Within PBEsol on r²SCAN geometries, Ir diffusion via vacancies in dititanium nitride (P4₂/mnm, tetragonal) (substituting for Ti, as a complex with a vacant Ti site) (remark: not checked against measurements) is found to have an Eb(solute–vacancy), with Eb > 0 for attraction of 0.57 eV.

Within HSE06-D3(BJ)//r²SCAN+rVV10, the etch step (*O)2(*SiCl)SiCl → the surface without it + SiCl2(g) (SiCl2 leaving, with its neighbour's Cl; O inserted in two of its back bonds) on Si(100)(2×1) with two Cl atoms per dimer (one on each Si) (cell area 1.18 nm²) (remark: r2SCAN+rVV10 missed its lab check on desorption; for the first to leave a perfect terrace; other bonds change too) is found to have a ΔEr (final state: separated products) of 3.89 eV.

A surface Ga atom (bonded to 3 O, and to Cl of the adsorbate; 0.1 Å below the adsorbate-free surface's top heavy atom; one of 4 alike) beside reacted Si2Cl6 (split into Cl4Si2 (on O) and 2 × Cl (on Ga)) on clean β-Ga₂O₃(010) surface (θ = 0.73 nm⁻²) was studied in HSE06 ΔSCF on r²SCAN+rVV10 geometries (remark: its lab check passed, but had no case like this; the surface is metastable, as it has a lower form; its calibration, in a metal, may not carry over; other products may be lower), where its binding energy Eb of the gallium 2p3/2 level with respect to the vacuum level of the surface without adsorbates (calibrated to one measured line) equals 1123.53 eV.

A Zn atom (neighbours O at 1.90, 1.99 and 2.10 Å; H at 1.61 Å; nearest metal Zn at 2.63 Å; 1.61 Å from the defect) at an O vacancy holding one H (charge +1; as H on metal; the missing O was bonded to 1 In and 3 Zn; nearest metals Zn at 2.1 Å, Zn at 2.2 Å, Zn at 2.4 Å, In at 2.4 Å and Zn at 3.1 Å) in indium zinc oxide (amorphous, 1 In per 5 Zn) was studied in r2SCAN meta-GGA (remark: not checked against measurements; a learned potential made the glass; without the cell's charged background, about 0.2 eV higher per unit of positive charge; with the core hole its sign may differ), where its Zn 1s binding energy shift in the initial-state approximation, relative to the Zn mean in the pristine film equals 0.72 eV and its initial-state Zn 1s core-level shift (CLS) from the same atom's binding energy in the pristine structure equals -0.17 eV.